Ni₄SrO₈ (space group No. 166), palladium dopant on a nickel site (site 1 of 2), substitution level 1/8
functional: r2SCAN+rVV10
net spin moment of the cell: 4 μB
largest spin moment on one atom: 0.874 μB

spinel ZnGa2O4 (space group Fd-3m), Ni substituting for Zn, 1 in 4
functional: r2SCAN
net spin moment of the cell: 2 μB
largest spin moment on one atom: 1.619 μB

8H-ZnS, bismuth dopant on a sulfur site (site 1 of 4), substitution level 1/32
functional: PBEsol
remark: doubtful: the moment doesn't fit the electron count, so bands are partly filled on this k-mesh
net spin moment of the cell: 0.556 μB
largest spin moment on one atom: 0.127 μB

AlGaAg₂O₄ (space group No. 82), zinc dopant on a gallium site, substitution level 1/4
functional: mTASK
net spin moment of the cell: 1.002 μB
largest spin moment on one atom: 0.099 μB

eulytine (Bi₄Si₃O₁₂), zinc dopant on a silicon site, substitution level 1/6
functional: GAM
net spin moment of the cell: 2 μB
largest spin moment on one atom: 0.141 μB

TlSe-type GaInTe₂, vanadium dopant on a gallium site, substitution level 1/8
functional: PBEsol
net spin moment of the cell: 2 μB
largest spin moment on one atom: 1.891 μB

MnCuTlSe₂ (space group No. 119), neutral vacancy on the copper sublattice, supercell of 25 atoms
functional: PBEsol
remark: not the ground state
net spin moment of the cell: 24 μB
largest spin moment on one atom: 4.027 μB

CaCsI₃ (space group No. 63), tellurium dopant on an iodine site (5-fold site), substitution level 1/18
functional: PBEsol
net spin moment of the cell: 1 μB
largest spin moment on one atom: 0.574 μB